{"compound": "ZnAgAsO4", "space_group": "I-4, tetragonal", "method": "M06", "theoretical energy band gap [eV]": 3.6}
{"compound": "zinc-blende beryllium telluride", "system": "ε_biax = +1.5% in the (111) plane", "method": "WC", "theoretical energy band gap [eV]": 1.9, "experimental value": "unstrained BeTe (zinc blende, F-43m): band gap 2.8 eV (300 K, indirect, optical reflection)"}
{"compound": "In2NaCl3", "space_group": "Immm, orthorhombic", "method": "hybrid DFT (HSE06)", "theoretical energy band gap [eV]": 2.1}
{"compound": "SnCuAg2S4", "space_group": "Fmm2, orthorhombic", "method": "hybrid DFT (HSE06)", "theoretical energy band gap [eV]": 0.0}
{"compound": "SrBi2S4", "space_group": "R-3m", "method": "hybrid DFT (HSE06)", "theoretical energy band gap [eV]": 1.8}
{"compound": "Ga2Au3Cu3", "space_group": "Fmmm, orthorhombic", "method": "HSE03", "remark": "doubtful: it relaxed to a cell whose proportions differ from the given one's by over 8%", "theoretical energy band gap [eV]": 0.0}
{"compound": "Au2InAlS2Se2", "space_group": "C2", "system": "-1% biaxial strain in the (010) plane", "method": "DFT-LDA", "theoretical energy band gap [eV]": 1.5}
{"compound": "ScInAl2O6", "space_group": "P-3m1", "system": "at 12 GPa", "method": "hybrid DFT (HSE06)", "theoretical energy band gap [eV]": 5.1}
{"compound": "HfZr2C3", "space_group": "Immm, orthorhombic", "method": "MS-B86bl", "theoretical energy band gap [eV]": 0.0}
{"compound": "NaO3 (sodium ozonide)", "space_group": "P21, monoclinic", "method": "vdW-DF-C09", "theoretical energy band gap [eV]": 0.0}
{"compound": "CaAg2In", "space_group": "Fm-3m", "system": "at 3 GPa", "method": "hybrid DFT (HSE06)", "theoretical energy band gap [eV]": 0.0}
{"compound": "AgGaSe2O8", "space_group": "C2/m", "system": "-3% biaxial strain in the (001) plane, other dimensions held", "method": "hybrid DFT (HSE06)", "theoretical energy band gap [eV]": 3.3}
{"compound": "Ta2O5", "space_group": "Cmmm", "system": "at 3 GPa", "method": "hybrid DFT (HSE06)", "theoretical energy band gap [eV]": 3.7, "experimental value": "Ta2O5 (phase not stated) at ambient pressure: band gap 3.9 eV"}
{"compound": "Ba2SrMg2Bi4", "space_group": "C2/m", "method": "rVV10", "theoretical energy band gap [eV]": 0.0}
{"compound": "Th2NiMgN4", "space_group": "Pmm2, orthorhombic", "system": "[001], [100] shear strain component = +4.5%", "method": "HSE12s", "remark": "doubtful", "theoretical energy band gap [eV]": 1.8}
{"compound": "W3Ta2Ti", "space_group": "P-3m1, trigonal", "method": "rev-vdW-DF2", "theoretical energy band gap [eV]": 0.0}
{"compound": "Ag2B2TeSe3", "space_group": "C2", "method": "DFT (r2SCAN)", "theoretical energy band gap [eV]": 1.7}
{"compound": "Y2PtCuAl4", "space_group": "Amm2", "system": "on the lattice of Sc2PtCuAl4", "method": "hybrid DFT (HSE06)", "theoretical energy band gap [eV]": 0.0}
{"compound": "AlIrRuHf", "space_group": "F-43m, cubic", "method": "DFT (r2SCAN)", "theoretical energy band gap [eV]": 0.2}
{"compound": "nine-layer rhombohedral barium ruthenate", "system": "[1-100], [11-20] shear strain component = +5.4%", "method": "hybrid DFT (HSE06)", "theoretical energy band gap [eV]": 0.0}
{"compound": "Cd2HgS3", "space_group": "I-4m2, tetragonal", "method": "revPBE0", "theoretical energy band gap [eV]": 2.2}
{"compound": "Hf2BC", "space_group": "Amm2, orthorhombic", "method": "hybrid DFT (HSE06)", "theoretical energy band gap [eV]": 0.0}
{"compound": "La2AuAg3", "space_group": "Pmm2", "method": "DFT (PBEsol)", "theoretical energy band gap [eV]": 0.0}
{"compound": "CdPbTe2", "space_group": "R3m", "method": "hybrid DFT (HSE06)", "theoretical energy band gap [eV]": 1.3}
{"compound": "Hg3Mg3Se4Te2", "space_group": "P3m1, trigonal", "method": "HSE12", "theoretical energy band gap [eV]": 0.6}
{"compound": "ordered Sn2PbSe0.5Te2.5", "space_group": "P3m1, trigonal", "method": "WC", "remark": "doubtful: the gap is so narrow that the bands may be crossed or inverted", "theoretical energy band gap [eV]": 0.0}
{"compound": "ScAsO4 (scandium arsenate)", "space_group": "I41/a, tetragonal", "method": "evGW@r²SCAN", "theoretical energy band gap [eV]": 7.4}
{"compound": "Zn3CdSSe3", "space_group": "R3m", "method": "MS1", "theoretical energy band gap [eV]": 0.0}
{"compound": "GaMg3N3", "space_group": "P4/mmm, tetragonal", "method": "DFT (PBEsol)", "theoretical energy band gap [eV]": 0.0}
{"compound": "ZnIrLa", "space_group": "P-6m2, hexagonal", "system": "uniaxial ε_[1-100] = +2.4%, ε_⊥ = 0", "method": "hybrid DFT (HSE06)", "theoretical energy band gap [eV]": 0.0}
{"compound": "ordered Hf2AlSi0.5Ge1.5", "space_group": "Cm, monoclinic", "method": "DFT (PBEsol)", "theoretical energy band gap [eV]": 0.0}
{"compound": "AlZrSiN", "space_group": "P63mc", "method": "SCAN+rVV10", "theoretical energy band gap [eV]": 0.0}